Ir (space group Fm-3m), random distribution of interstitial nitrogen, defect-to-lattice-site ratio 5.8:100, frozen ions, orientationally averaged by PBEsol + Kubo-Greenwood (remark: not checked against measurements) => electrical resistivity in the T → 0 limit 24.2 μΩ-cm, residual electrical resistivity normalized by defect concentration 4.2 μΩ cm per % of sites
ZrAl (space group Cmcm), chemical (antisite) disorder, long-range order parameter S = 0.75, with 1 fully ordered and 0 fully disordered, static lattice, directionally averaged by LDA + Kubo-Greenwood on PBEsol geometries (remark: not checked against measurements; a cell changed shape, which a film might not allow) => electrical resistivity in the T → 0 limit 161 μΩ-cm
TiSi2 (space group Fddd), random distribution of Si on the Ti sublattice, 2.9 defects per 100 lattice sites, i.e. 9% of the Ti sublattice, static lattice, directionally averaged by LDA + Kubo-Greenwood on PBEsol geometries (remark: not checked against measurements) => electrical resistivity in the T → 0 limit 58.7 μΩ-cm, residual electrical resistivity normalized by defect concentration 21 μΩ cm per % of sites
HfN (space group Fm-3m), randomly distributed N vacancies, 2.9 defects per 100 lattice sites, i.e. 6% of the N sublattice, static lattice, directionally averaged by PBEsol + Kubo-Greenwood (remark: not checked against measurements) => electrical resistivity in the T → 0 limit 29.7 μΩ-cm, residual electrical resistivity normalized by defect concentration 10 μΩ cm per % of sites
Ta (space group Im-3m), random distribution of P on the Ta sublattice, defect-to-lattice-site ratio 12.0:100, frozen ions, orientationally averaged by LDA + Kubo-Greenwood on PBEsol geometries (remark: not checked against measurements; the lattice partly rebuilt itself on relaxing) => electrical resistivity in the T → 0 limit 87.9 μΩ-cm, residual electrical resistivity normalized by defect concentration 7.3 μΩ cm per % of sites
Cu (space group Fm-3m), random distribution of P on the Cu sublattice, defect-to-lattice-site ratio 2.9:100, frozen ions, orientationally averaged by LDA + Kubo-Greenwood on PBEsol geometries (remark: not checked against measurements) => electrical resistivity in the T → 0 limit 16.2 μΩ-cm, residual electrical resistivity normalized by defect concentration 5.6 μΩ cm per % of sites
Ru (space group P63/mmc), randomly placed interstitial C atoms, 12.0 per 100 lattice sites, atoms at rest, averaged over directions by LDA + Kubo-Greenwood on PBEsol geometries (remark: not checked against measurements) => electrical resistivity in the T → 0 limit 40.2 μΩ-cm, residual electrical resistivity normalized by defect concentration 3.4 μΩ cm per % of sites
amorphous Al4Ca, melt-quenched, atoms at rest by PBEsol + Kubo-Greenwood (remark: the same calculation in r2SCAN missed its lab check on glasses; a learned potential made the glass) => residual (temperature-independent) part of the resistivity 92.3 μΩ-cm
Mo (space group Im-3m), randomly placed interstitial B atoms, 12.0 per 100 lattice sites, atoms at rest, averaged over directions by LDA + Kubo-Greenwood on PBEsol geometries (remark: not checked against measurements) => electrical resistivity in the T → 0 limit 56.6 μΩ-cm, residual electrical resistivity normalized by defect concentration 4.7 μΩ cm per % of sites
Rh (space group Fm-3m), randomly placed interstitial B atoms, 2.9 per 100 lattice sites, atoms at rest, averaged over directions by LDA + Kubo-Greenwood on PBEsol geometries (remark: not checked against measurements) => electrical resistivity in the T → 0 limit 4.8 μΩ-cm, residual electrical resistivity normalized by defect concentration 1.7 μΩ cm per % of sites
NiAl (space group Pm-3m), randomly distributed Ni vacancies, 11.8 defects per 100 lattice sites, i.e. 24% of the Ni sublattice, static lattice, directionally averaged by PBEsol + Kubo-Greenwood (remark: not checked against measurements) => electrical resistivity in the T → 0 limit 37.8 μΩ-cm, residual electrical resistivity normalized by defect concentration 3.2 μΩ cm per % of sites
Mo3Si (space group Pm-3n), randomly distributed Si vacancies, 6.2 defects per 100 lattice sites, i.e. 25% of the Si sublattice, static lattice, directionally averaged by PBEsol + Kubo-Greenwood (remark: not checked against measurements; the extrapolation to zero broadening is over 20% unsure) => electrical resistivity in the T → 0 limit 45.0 μΩ-cm, residual electrical resistivity normalized by defect concentration 7.2 μΩ cm per % of sites